First-principles data

GGA-PBEsol predicts that polar orthorhombic (Pca21) ZrO2 with Al on 12.5% of the cation sites and Nb on 12.5% of the cation sites (stress-free, one quasi-random Zr24Al4Nb4O64 cell) (remark: not checked against measurements) has a lattice parameter a of 5.288 Å, a b of 4.970 Å and a c lattice parameter of 5.030 Å.
RPBE//rev-vdW-DF2 gives the reaction CH2NH2* → CH2* + NH2* on Si-terminated TaSi2(10-12) (remark: not checked against measurements; the surface itself rearranges) a reaction energy relative to isolated adsorbed species, without coadsorbate interactions of -0.65 eV.
harmonic transition-state theory on RPBE//rev-vdW-DF2 predicts that the surface reaction CH3CH2CH_ads → CH3CH2C_ads + H_ads on single-crystal Mo(110) has a log10 of the forward rate constant in s⁻¹ at 200 °C of 12.8, a log10 of the forward rate constant in s⁻¹ at 300 °C of 12.9, a log10 of the forward rate constant in s⁻¹ at 400 °C of 13.0 and a log10 of the reverse rate constant in s⁻¹ at 300 °C, per site at unit coverages of 4.9.
transition-state theory on optB88-vdW//r2SCAN+rVV10 gives butylphosphonic acid adsorbed on clean Cu(111) surface (1.48 nm² cell, gas at 10 Pa) (remark: not checked against measurements) a base-10 logarithm of the equilibrium fractional coverage of the intact adsorbate at 250 °C, without reactions of -3.5.
harmonic transition-state theory on rev-vdW-DF2 predicts that the surface reaction CH2CH_ads → CH2C_ads + H_ads on single-crystal W(110) (remark: this method missed its lab check on barriers) has a log10 of the forward rate constant in s⁻¹ at 200 °C of 6.7, a log10 of the forward rate constant in s⁻¹ at 300 °C of 7.9, a log10 of the forward rate constant in s⁻¹ at 400 °C of 8.8 and a log10 of the reverse rate constant in s⁻¹ at 300 °C, per site at unit coverages of 5.3.
transition-state theory on r2SCAN+rVV10 predicts that the reaction Si-N + NH3 → Si-NH2 + H-N of one molecule with one Si-N bond in Si-rich a-SiN:H with 13 at.% H (Si52N56H16 model) (at one 1.75 Å bond picked as typical, with the attacked Si bonded to 4 N, and the leaving N to 3 Si at angles of 118° and 127° to the bond) (remark: not checked against measurements; the glass is a bond-switching model; the attacked bond doesn't fully break; a higher saddle may lie on the way; no tunnelling or back reaction) has a log₁₀(k0/s⁻¹) at 25 °C, with the zero-point term absorbed into the prefactor k0 of 12.9, a log10 of the rate constant in s⁻¹ from the pre-reaction complex at 400 °C of -11.8, a log₁₀ k_eff (effective rate per bond in s⁻¹, equilibrium with 1 bar gas, 400 °C) of -14.2, a log₁₀(k0/s⁻¹) at 400 °C, with the zero-point term absorbed into the prefactor k0 of 11.9, a log10 of the rate constant in s⁻¹ from the pre-reaction complex at 900 °C of -2.0 and a log₁₀ k_eff (effective rate per bond in s⁻¹, equilibrium with 1 bar gas, 900 °C) of -5.8.
transition-state theory on rev-vdW-DF2//r2SCAN+rVV10 gives the etch step (*N)3SiF + HF(g) + H2O(g) → (*N)2SiF2 + *NH + H2O(g) (HF breaking the Si-N back bond, with H2O as the proton's relay) on amorphous Si3N4 terminated with 4.3 F atoms and 4.3 NH groups per nm² (at the Si that starts bonded to F at 1.58, N at 1.73, N at 1.77 and N at 1.80 Å, whose 1.77 Å bond breaks, 1.16 nm² cell) (remark: r2SCAN+rVV10 missed its lab check on barriers; its edge-sharing tetrahedra may be unusually reactive; one patch of a glass that a learned potential made; one site of one small amorphous model; the surface is metastable, as it has a lower form) a log10(k/s⁻¹) for barrier crossing from the adsorbed state at 25 °C of -6.5, a log10(k/s⁻¹) for barrier crossing from the adsorbed state at 250 °C of 1.2 and a log10(k/s⁻¹) for barrier crossing from the adsorbed state at 600 °C of 5.2.
optB88-vdW//r2SCAN+rVV10 gives the reaction O-H* + SiH(NMe2)3 → O-SiH(NMe2)2* + HNMe2 (SiH(NMe2)3 = tris(dimethylamino)silane) on non-crystalline SiO2 with 4.1 surface OH groups per square nanometer (1.45 nm² cell) (remark: not checked against measurements; one patch of a glass that a learned potential made; the slab has a lower form) a final-state energy with products adsorbed, relative to reactants at infinite separation of -1.43 eV, an E(separated products) − E(separated reactants) of -1.11 eV and a desorption energy of the gaseous by-product of 0.32 eV.
DD-r2SCAN predicts that the (V_Si + S_Si) complex in Si (silicon) (net spin 1 μB at charge +1 and 0 μB at charge 0) (remark: the spin is unsure; a lower electronic state was found; such values missed their lab check) has an E_rel (q = +1, from the q = 0 geometry) of 0.29 eV, a Huang–Rhys factor S for relaxation in charge state +1 from the geometry of charge state 0 of 18, an effective phonon energy at charge +1, +1/0 configuration coordinate of 16 meV, an E_rel (q = 0, from the q = +1 geometry) of 0.27 eV, a Huang–Rhys factor S for relaxation in charge state 0 from the geometry of charge state +1 of 18 and an effective phonon energy at charge 0, +1/0 configuration coordinate of 15 meV.
r2SCAN ΔSCF predicts that the (H_i + V_O) complex in m-zirconia (charge -1, on the O site with 4 Zr at 2.15 to 2.27 Å, atom: Zr with 1 H at 1.99 Å and 6 O at 2.09 to 2.29 Å, 2.0 Å from the defect) (remark: such values missed their lab check, which had only other elements) has a ΔBE(Zr 3d) vs. defect-free bulk of -1.54 eV, an initial-state contribution to the Zr 3d core-level shift relative to the perfect crystal of -0.77 eV and a final-state relaxation contribution to the Zr 3d BE shift from the perfect-lattice value of -0.77 eV.
RPBE//rev-vdW-DF2 gives the elementary step CCHCC* + * → CHCC* + C* on Ru(0001) an activation energy (Ea) relative to the adsorbed reactant state of 1.10 eV.
RPBE//r2SCAN+rVV10 gives the reaction O(g) → O(surface) on (2×1)-reconstructed Si0.5Ge0.5(100) surface with every dimer atom capped by a single Cl, after adsorbing 0.8 × 10¹⁴ O atoms/cm² (1.23 nm² cell) (remark: r2SCAN+rVV10 missed its lab check on metals; a rebuilt layer, which a real surface needn't reach; one random arrangement of the alloy) an average reaction energy from zero to this coverage of -5.89 eV.
ωB97M-V with measured sublimation enthalpies and rev-vdW-DF2's formation energy of the solid gives the reaction of MoO2Cl2(g) with 2 Si2Cl6(g) and 5 H2(g) to give MoSi2(s), 2 SiCl3OH(g) and 8 HCl(g) (remark: this method missed its lab check) a ΔH_298K for the reaction of -0.40 eV.
r2SCAN-D4//ωB97X-D3(BJ) predicts that the gas-phase silylation Pt(CH3)2(cod) + SiH4 → Pt(SiH3)(CH3)(cod) + CH4 (cod: 1,5-cyclooctadiene) (remark: not checked against measurements) has a ΔH of reaction at 298 K of -93.9 kJ/mol.
scalar-relativistic MP2 gives the isolated neutral Be–Zn diatomic system (lowest electronic state found, classical scattering by the repulsive part of the potential, by centre-of-mass energy) (remark: not checked against measurements; less sure, as one determinant describes the pair poorly) a cross section for momentum transfer at an energy of 100 eV of 1.80 Å², a cross section for momentum transfer at an energy of 300 eV of 0.951 Å², a cross section for momentum transfer at an energy of 1000 eV of 0.397 Å² and a cross section for momentum transfer at an energy of 3000 eV of 0.156 Å².
Measurements on PtCu (R-3m) find a = 2.7, c = 12.9 Å (L1_1 (rhombohedral, ordered)). r²SCAN predicts that L11 PtCu has a lattice parameter a of 2.7179 Å and a unit-cell parameter c of 12.7688 Å.
RPBE//r2SCAN+rVV10 gives the reaction Ag* + Cl* → Ag vacancy + AgCl(g) at a top Ag atom (originally bonded to 4 Cl) on (100)-oriented AgCl surface (1.81 nm² cell) (remark: not checked against measurements; the whole slab distorted, so it may not be the real surface) a ΔE_des of the etch product of 0.99 eV.
B2GP-PLYP-D3(BJ)//ωB97X-D3(BJ) predicts that the gas-phase dissociative electron attachment e⁻ + Mo(OH)4 → Mo(OH)3⁻ + OH (remark: not checked against measurements; spin-contaminated) has a thermochemical threshold at 0 K of 2.94 eV.
ωB97X-D3(BJ) gives the reactant complex of the gas-phase reaction MoCl5 + Si(OOH)(OSiH3)3 → Mo(OOSi(OSiH3)3)Cl4 + HCl (doublet; second reactant: a molecular model of a hydroperoxide; surface modeled: silica) a H-Cl internuclear distance for the bond formed in going from reactants to products of 2.21 Å and a Mayer bond order of the H–Cl bond formed in the reaction of 0.10.
ωB97M-V/C-PCM//B3LYP-D4 gives aqueous H2O2 oxidation of the Ge–H bond in the SiGe model cluster GeH(SiH3)2–H (3 further explicit waters, etchant at 1 mol/L, one-step oxidation) (remark: this method missed its lab check; probably too high, as this functional overestimates saddles with a long O-O bond) a Gibbs energy of activation Δ‡G from separate reactants (T = 25 °C, making Ge–O and H–O, breaking Ge–H and O–O, transferring 4 H) of 169.5 kJ/mol.
harmonic transition-state theory on rev-vdW-DF2 predicts that the surface reaction CH3N_ads → CH2N_ads + H_ads on Al3Sc(111), Al/Sc termination (remark: this method missed its lab check on barriers) has a log10 of the forward rate constant in s⁻¹ at 200 °C of 4.4, a log10 of the forward rate constant in s⁻¹ at 300 °C of 5.9, a log10 of the forward rate constant in s⁻¹ at 400 °C of 7.0 and a log10 of the reverse rate constant in s⁻¹ at 300 °C, per site at unit coverages of 10.2.
RPBE on rescaled r2SCAN geometries predicts that a free-standing 0.95 nm diameter [100] nanowire of RuAl (ruthenium aluminide) [No. 221] (16 atoms per repeat, as Al8Ru8) (remark: functionals differ widely on its moments) has a maximum atomic magnetic moment of 0.42 Bohr magnetons, a minimum atomic magnetic moment m_min (negative when opposite to the largest moment) of 0.00 Bohr magnetons and a signed sum of atomic magnetic moments in the 16-atom cell of 1.30 Bohr magnetons.
CCSD(T)//ωB97X-D3(BJ) gives the gas-phase ion-pair formation e⁻ + GaH2(SiMe3) → GaH2⁻ + SiMe3⁺ + e⁻ (remark: not checked against measurements) a thermochemical threshold at 0 K of 8.05 eV.
HSE predicts that a Si dangling bond (backed by two O and one Si) with added Cl near the interface of SiO2 on Si0.75Ge0.25(110) strained to Si (1.4 Å into the amorphous SiO2 from interface 1) (remark: one site in one model; the site was built around H, so may be tight; a lower structure may be missing; not checked against measurements) has an energy change upon passivation, with atoms supplied by or released as Cl2 molecules and the Fermi energy at the center of the Si0.75Ge0.25 bandgap (negative when exothermic) of -2.73 eV and a passivation reaction energy (negative if exothermic) from HCl, releasing 1/2 H2 (Fermi level at mid-gap of Si0.75Ge0.25) of -1.75 eV.